First-principles data

formula, symmetry, case, method, calculated band gap [eV]
cubic AgCs2F6Y, "Fm-3m, no. 225", biaxially strained by +4.5% in the (110) plane, GGA-PBE, 3.27